Calculated properties

Task: estimate the r²SCAN result for a Zn atom (neighbours O at 1.89, 1.91, 1.96 and 2.16 Å; nearest metal In at 3.10 Å; 4.48 Å from the defect) at interstitial H (charge 0; as H on metal; nearest metals Zn at 1.7 Å, In at 2.6 Å, In at 2.8 Å, In at 3.0 Å and Ga at 3.2 Å) in amorphous InGaZnO4 of low density (4.75 g/cm³) (remark: a learned potential made the glass; the structure isn't a minimum in HSE06; this form is never the stable one in HSE06).
Answer: integrated s spin density within the atom's PAW sphere 0.000 electrons, α minus β p-electron population in the atom's PAW sphere 0.003 electrons and on-site d spin population (PAW sphere) 0.005 electrons